Calculated properties

C18H12CuS12 in P-1, +0.75% biaxial strain in the (010) plane
functional: r2SCAN+D3(BJ)
density of states within about 0.4 eV of the Fermi level: 0.135 states/eV per atom
energy relative to the unstrained cell: 0.154 meV/atom
mean in-plane stress, positive in tension: 0.294 GPa

TiMo2S8 in C2/m, on the lattice of ZrMo2S8
functional: HSE06
density of states within about 0.4 eV of the Fermi level: 0.104 states/eV per atom

AsHfO6Sr2 in P2_1/c
functional: PBEsol
density of states within about 0.4 eV of the Fermi level: 0.186 states/eV per atom

Bi3O2Sr7 in I4/mmm
functional: vdW-DF-C09
density of states within about 0.4 eV of the Fermi level: 0.408 states/eV per atom

NpSi3 in P4/mmm, +2.4% biaxial strain in the (001) plane, other dimensions held
functional: r2SCAN
density of states within about 0.4 eV of the Fermi level: 0.670 states/eV per atom
largest spin moment on one atom: 3.051 μB
energy relative to the unstrained cell: 13.99 meV/atom
mean in-plane stress, positive in tension: 5.487 GPa

NbNi2 in P6_3/mmc, -3% biaxial strain in the (0001) plane
functional: r2SCAN
density of states within about 0.4 eV of the Fermi level: 1.263 states/eV per atom
energy relative to the unstrained cell: 33.33 meV/atom
mean in-plane stress, positive in tension: -14.48 GPa

Ag2Cu7Sn3 in P3m1
functional: PBEsol
density of states within about 0.4 eV of the Fermi level: 0.232 states/eV per atom

F6MgMo in P-31c, +1.6% biaxial strain in the (0001) plane, other dimensions held
functional: PBEsol
density of states within about 0.4 eV of the Fermi level: 0.513 states/eV per atom
spin polarisation near the Fermi level: 100 %
largest spin moment on one atom: 1.248 μB
energy relative to the unstrained cell: 1.147 meV/atom
mean in-plane stress, positive in tension: 0.794 GPa

In3N2Sb in P31m
functional: vdW-DF-C09
density of states within about 0.4 eV of the Fermi level: 0.217 states/eV per atom

BMn2 in Fddd, +3% biaxial strain in the (100) plane
functional: r2SCAN
density of states within about 0.4 eV of the Fermi level: 1.043 states/eV per atom
energy relative to the unstrained cell: 31.44 meV/atom
mean in-plane stress, positive in tension: 18.59 GPa

CoIr2Ni3Pd2Si4 in Fmm2, +0.75% shear strain between [010] and [100]
functional: PBEsol
density of states within about 0.4 eV of the Fermi level: 0.535 states/eV per atom
energy relative to the unstrained cell: 0.246 meV/atom
shear stress: 0.863 GPa

Au3CuNi2Sn6 in P-31m, +0.5% biaxial strain in the (0001) plane
functional: PBEsol
remark: doubtful: the average over energy may be far from the value at the Fermi level itself, and can even change the other way
density of states within about 0.4 eV of the Fermi level: 0.406 states/eV per atom

Gd2YMn4Sn4 in Immm
functional: PBEsol
remark: not the ground state
density of states within about 0.4 eV of the Fermi level: 0.980 states/eV per atom
spin polarisation near the Fermi level: -41.83 %
largest spin moment on one atom: 7.001 μB

TaNb3Ni8Cu4 in Fmm2
functional: LDA
density of states within about 0.4 eV of the Fermi level: 0.636 states/eV per atom

Al5Cd in Pmma, on the lattice of Al5Zn
functional: WC
density of states within about 0.4 eV of the Fermi level: 0.356 states/eV per atom

In4S3Si in Fmmm
functional: HSE06
density of states within about 0.4 eV of the Fermi level: 0.215 states/eV per atom

CoIrSc2 in P4/mmm, P4/mmm order with 33% unlike pairs
functional: PBEsol
density of states within about 0.4 eV of the Fermi level: 0.391 states/eV per atom
spin polarisation near the Fermi level: 10.40 %
largest spin moment on one atom: 0.402 μB
energy relative to the P4/mmm order with 67% unlike pairs: 2.012 meV/atom

CGeSi6Sn4 in P1, at 4 GPa
functional: PBEsol
density of states within about 0.4 eV of the Fermi level: 0.109 states/eV per atom

Al3As2B3Sb4 in P3m1, -2.4% biaxial strain in the (0001) plane, other dimensions held
functional: HSE06
density of states within about 0.4 eV of the Fermi level: 0.098 states/eV per atom
energy relative to the unstrained cell: 14.71 meV/atom
mean in-plane stress, positive in tension: -4.690 GPa

La2SbSe in Fd-3m
functional: TM
density of states within about 0.4 eV of the Fermi level: 0.436 states/eV per atom

NbPt4Se8Te2 in P3m1
functional: HSE06+D3(BJ)
remark: doubtful: it relaxed to a cell whose proportions differ from the given one's by over 8%
density of states within about 0.4 eV of the Fermi level: 0.263 states/eV per atom

C6MoSi2Ta2W in Cm, -1.2% biaxial strain in the (001) plane
functional: HSE06
density of states within about 0.4 eV of the Fermi level: 0.253 states/eV per atom
energy relative to the unstrained cell: 4.154 meV/atom
mean in-plane stress, positive in tension: -4.664 GPa

BiP2Sc3 in P6_3/mmc
functional: HSE06
remark: doubtful: the average over energy may be far from the value at the Fermi level itself, and can even change the other way
density of states within about 0.4 eV of the Fermi level: 0.295 states/eV per atom

Cu2MgS2SeSiTe in Cc
functional: LDA
density of states within about 0.4 eV of the Fermi level: 0.392 states/eV per atom

Ni12PtSn3 in P4/mmm
functional: optPBE-vdW
density of states within about 0.4 eV of the Fermi level: 1.151 states/eV per atom
spin polarisation near the Fermi level: -7.75 %
largest spin moment on one atom: 0.194 μB

Ti5Cu7 in P-3m1
functional: PBEsol
density of states within about 0.4 eV of the Fermi level: 1.089 states/eV per atom
spin polarisation near the Fermi level: 6.54 %

CNbZr in P-3m1, at 2.5 GPa
functional: r2SCAN+rVV10
density of states within about 0.4 eV of the Fermi level: 0.643 states/eV per atom

Al4As3In2N3 in P3m1
functional: rMS-RPBEl
density of states within about 0.4 eV of the Fermi level: 0.081 states/eV per atom

Ca4Ir2PdPtN4 in Fmmm
functional: v2-sregTM
density of states within about 0.4 eV of the Fermi level: 0.353 states/eV per atom

Fe4MnPt3 in Pm, -1% biaxial strain in the (001) plane
functional: HSE06
density of states within about 0.4 eV of the Fermi level: 0.323 states/eV per atom
largest spin moment on one atom: 3.914 μB

CuHfPb in Pnma, +1% biaxial strain in the (100) plane
functional: r2SCAN
density of states within about 0.4 eV of the Fermi level: 0.493 states/eV per atom
energy relative to the unstrained cell: 1.633 meV/atom
mean in-plane stress, positive in tension: 1.427 GPa

Ag6Al6Ti in Immm, on the lattice of TiCu6Al6
functional: r2SCAN
density of states within about 0.4 eV of the Fermi level: 0.332 states/eV per atom